{"formula": "LiSrTlCl6", "sg": "P312", "xc": "r2SCAN+D4", "reciprocal of the direction-averaged inverse hole effective mass [mₑ]": 1.430}
{"formula": "tetragonal PtAu5", "sg": "P4/mmm", "xc": "r2SCAN", "lowest optical phonon frequency at Γ (imaginary shown as negative) [cm^-1]": 35.08}